First-principles data

Q: What does DFT (r2SCAN) give for RuNb11 [Immm]?
A: The optical absorption per unit volume of a small spherical particle in water between 400 and 700 nm is 12 μm²/μm³ and the optical absorption per unit volume of a small spherical particle in water between 700 and 1350 nm is 3.8 μm²/μm³.

Task: estimate the DFT (r2SCAN) result for Ir6Ru2Ni [C2/m].
Answer: unscreened Drude plasma energy 5.32 eV, minimum unscreened plasma energy over polarizations 5.01 eV, plasmonic quality factor −ε1/ε2 at 633 nm 0.67, αs (opaque sample) 21 %, luminous transmittance T_lum for a 10 nm thin film 9 % and width of the hyperbolic region 0.00 eV

Task: estimate the DFT (r2SCAN) result for AgHfSc4 [P4/mmm].
Answer: calculated Eg (with SOC) 0.00 eV

Task: estimate the DFT (r2SCAN) result for Al6PdNi5 [Cmmm].
Answer: ωp 6.61 eV, Fermi velocity vF (rms) 7.33 ×10⁵ m/s, ρ0λ product 8.51 ×10⁻¹⁶ Ω m², plasma frequency along the direction where it is lowest 6.56 eV, maximum Drude plasma frequency 6.69 eV and ρλ along the most favorable axis 8.40 ×10⁻¹⁶ Ω m²

Q: What does r2SCAN+rVV10 give for C9H10NO9Tb [P-1]?
A: The shear modulus G is 12.6 GPa, the elastic modulus is 31.4 GPa, the Poisson's ratio is 0.24, the theoretical density is 2.45 g/cm³, the bulk modulus B is 16.7 GPa and the elastic anisotropy index Aᵁ is 4.0.

Task: estimate the DFT (r2SCAN) result for Zn6Mg6Ca [Immm] (remark: metallic, and in good metals electrons carry most of the heat).
Answer: bulk-to-shear modulus ratio 1.49, speed of sound (longitudinal) 5.13 km/s, S-wave velocity VS 3.05 km/s, vm 3.38 km/s, Debye temp. 380 K and minimum lattice thermal conductivity 0.89 W m⁻¹ K⁻¹

Q: What does r2SCAN+rVV10 give for TiFrSe2 [C2/c]?
A: The c-axis electron effective mass is 0.62 m_e.

Task: estimate the DFT (r2SCAN) result for GaCoMnCr [Imm2].
Answer: distance between the nearest cobalt and gallium atoms 2.49 Å and distance between the nearest chromium and manganese atoms 2.53 Å